We ran r2SCAN+rVV10 on PdAlF$_6$ [No. 12] and found that its density ρ is 4.388 g/cm3, its ⟨d$_{NN}$⟩ is 1.829 Å, its lattice parameter along the a axis is 4.880 Å, its unit-cell parameter c is 4.860 Å, its β angle of the conventional unit cell is 106.1 deg and its mean Pd-site bond distance (CN = 6) is 2.030 Å. When Ba$_2$CaSe$_3$ [No. 164] is calculated with r2SCAN, the density ρ is 4.630 g/cm3, the ⟨d$_{NN}$⟩ is 3.175 Å, the lattice parameter along the a axis is 4.527 Å, the unit-cell parameter c is 11.15 Å and the mean Se-site bond distance (CN = 6) is 3.210 Å. We ran HSE06 on Sc$_5$GaN$_6$ [No. 47] and found that its density ρ is 4.758 g/cm3, its ⟨d$_{NN}$⟩ is 2.207 Å, its lattice parameter along the a axis is 3.145 Å, its cell parameter along the b axis is 4.474 Å, its unit-cell parameter c is 9.388 Å and its mean Ga-site bond distance (CN = 6) is 2.195 Å. We ran r2SCAN on MgScZnPt [No. 99] and found that its density ρ is 7.857 g/cm3, its ⟨d$_{NN}$⟩ is 2.786 Å, its lattice parameter along the a axis is 3.262 Å, its unit-cell parameter c is 6.547 Å and its mean Zn-site bond distance (CN = 14) is 3.045 Å. When TaNiGe [P-6m2] is calculated with r2SCAN, the density ρ is 12.27 g/cm3, the ⟨d$_{NN}$⟩ is 2.477 Å, the lattice parameter along the a axis is 4.037 Å, the unit-cell parameter c is 2.993 Å and the mean Ge-site bond distance (CN = 3) is 2.331 Å. We ran r2SCAN on Al$_8$P$_5$Sb$_3$ [No. 6] and found that its density ρ is 3.246 g/cm3, its ⟨d$_{NN}$⟩ is 2.428 Å, its lattice parameter along the a axis is 6.636 Å, its cell parameter along the b axis is 4.040 Å, its unit-cell parameter c is 14.04 Å and its β angle of the conventional unit cell is 90.00 deg. We ran r2SCAN on Fr$_2$LiScBr$_2$Cl$_4$ [No. 139] and found that its density ρ is 4.462 g/cm3, its ⟨d$_{NN}$⟩ is 2.801 Å, its lattice parameter along the a axis is 7.430 Å, its unit-cell parameter c is 10.78 Å and its mean Li-site bond distance (CN = 6) is 2.738 Å. We ran r2SCAN on HfZn3 [Pm-3m] and found that its density ρ is 9.735 g/cm3, its ⟨d$_{NN}$⟩ is 2.827 Å, its lattice parameter along the a axis is 3.998 Å and its mean Hf-site bond distance (CN = 12) is 2.827 Å.